First-principles data

We ran optB86b-vdW on a bilayer of GaSe-type GaInS2 (S-Ga-In-S from the bottom) in AbbA AbbA stacking (stacking written from the bottom layer up, anion sites capitalized) (remark: not checked against measurements) and found that its stacking energy relative to AbbA BccB is 76.80 meV per unit cell, its vdW gap d_vdW (atomic plane to atomic plane) is 3.688 Å and its dipole potential step (upper vacuum relative to lower vacuum) is -645.5 mV.
When 2L GaS (parallel, AbbA BccB → AbbA CaaC midpoint) (anion sites in capitals, lowest plane first, at a biaxial strain of +2%) is calculated with rev-vdW-DF2 (remark: not checked against measurements), the stacking energy relative to AbbA BccB is 15.06 meV per unit cell and the vdW gap d_vdW (atomic plane to atomic plane) is 3.217 Å.
When a bilayer of GaSe-type GaInS2 (S-Ga-In-S from the bottom) on GaSe with its upper layer shifted 5/12 of the cell's long diagonal from AbbA AbbA stacking (sites lettered from the bottom, anions in capitals, strained to a common lattice, AbbA BccB is at 1/3) is calculated with r2SCAN+rVV10 (remark: not checked against measurements), the stacking energy relative to AbbA BccB is 8.74 meV per unit cell, the vdW gap d_vdW (atomic plane to atomic plane) is 3.280 Å and the dipole potential step (upper vacuum relative to lower vacuum) is -399.8 mV.
When a parallel bilayer of GaSe-type InS with its upper layer shifted 1/6 of the cell's long diagonal from AbbA AbbA stacking (sites lettered from the bottom, anions in capitals, AbbA BccB is at 1/3) is calculated with r2SCAN+rVV10 (remark: not checked against measurements), the stacking energy relative to AbbA BccB is 55.26 meV per unit cell, the vdW gap d_vdW (atomic plane to atomic plane) is 3.442 Å and the dipole potential step (upper vacuum relative to lower vacuum) is 4.4 mV.
When a bilayer of GaSe-type In2SSe (S-In-In-Se from the bottom) with its upper layer shifted 1/6 of the cell's long diagonal from AbbA AbbA stacking (sites lettered from the bottom, anions in capitals, AbbA BccB is at 1/3) is calculated with r2SCAN+rVV10 (remark: not checked against measurements), the stacking energy relative to AbbA BccB is 55.05 meV per unit cell, the vdW gap d_vdW (atomic plane to atomic plane) is 3.500 Å and the dipole potential step (upper vacuum relative to lower vacuum) is 356.8 mV.